First-principles data

B2GP-PLYP-D3(BJ)//ωB97X-D3(BJ) run on gas-phase ion-pair formation e⁻ + GeMeBr3 → GeBr3⁻ + CH3⁺ + e⁻ (remark: not checked against measurements) finished: thermochemical threshold energy at 0 K = 9.13 eV